Q: What does ωB97X-D3(BJ) give for gaseous Ta(NtBu)(OH)3⁺ (doublet, cation of: (tert-butylimido)trihydroxotantalum)?
A: The net Hirshfeld charge on the Ta atom is 1.01 e, the total Hirshfeld charge of the NC(CH₃)₃ imido fragment is 0.15 e, the Hirshfeld charge of the least positive hydroxo (OH) ligand is -0.07 e, the highest charge on one hydroxyl ligand from Hirshfeld population analysis is -0.05 e, the Ta Hirshfeld spin population is 0.08 and the Hirshfeld spin population on the NtBu ligand is 0.85.

Q: What does r2SCAN on r2SCAN+rVV10 geometries give for a surface O atom (bonded to 3 Hf; 4.7 Å below the adsorbate-free surface's top heavy atom; one of 3 alike) beside intact adsorbed SiMe3Cl on fluorinated monoclinic HfO2(-111) surface (18.3 F/nm²) (coverage 0.76 per nm²) (remark: the surface is metastable, as it has a lower form; a bond of the surface opens)?
A: The O Bader charge (ground state) is -1.27 e, the net Bader charge of the core-ionized oxygen atom, core-hole charge included is -0.77 e and the max–min spread in initial-state O 1s chemical shifts among like atoms is 0.33 eV.

Q: What does HSE06 give for O vacancy in the vicinity of the a-In3GaZn2O8/a-HfO2 interface (0.4 Å into the amorphous HfO2 from interface 1, at a site bonded to 2 Hf + 1 In + 1 Zn) (remark: one site in one model; one charge is only metastable; includes a wider rearrangement of the stack; not converged with the cell's size; a lower structure may be missing; this method missed its lab check)?
A: The (+2/+1) charge transition level above the VBM of amorphous In3GaZn2O8 is 2.50 eV, the thermodynamic transition level (+2/+1), energy below the conduction band minimum of amorphous In3GaZn2O8 is -0.24 eV, the (+2/+1) charge transition level above the VBM of amorphous HfO2 is 2.92 eV and the thermodynamic transition level (+2/+1), energy below the conduction band minimum of amorphous HfO2 is 2.63 eV.

Q: What does TASK give for an extra hydrogen atom in an interstitial position near the (001) Si/SiO2 boundary (atomistic model 2) (0.4 Å into the Si from interface 2, bonded to 2 Si at charge +1, bonded to 1 Si at charge -1) (remark: one site in one model; a metastable level in HSE06; the same calculation in HSE06 missed its lab check)?
A: The E_t − E_v (0/-1), Si is 0.53 eV.